4H-SiC(0001), with one H on each top Si atom, etch step (*C)3SiF + HF(g) → (*C)2SiF2 + *CH (HF breaking the Si-C back bond), 0.98 nm² cell by HSE06-D3(BJ)//r2SCAN+rVV10 (remark: on the hexagonally stacked one of this polytype's two terraces) -> theoretical gap of the thin slab with its surface states (before the step) 3.42 eV, highest occupied level of the slab (before the step, relative to vacuum) -6.71 eV, lowest unoccupied level of the slab (before the step, relative to vacuum) -3.29 eV, theoretical gap of the thin slab with its surface states (at the transition state) 3.39 eV, theoretical gap of the thin slab with its surface states (with the products adsorbed) 3.38 eV